Calculated properties

Compound	Symmetry	Case	Method	Mixing energy [meV/atom]	Interaction parameter [eV per shared site]	Density [g/cm³]	Volume above Vegard's law [%]
CuIn0.125B0.875S2	I-42d	random alloy	r2SCAN	37.8	1.381	4.23	0.1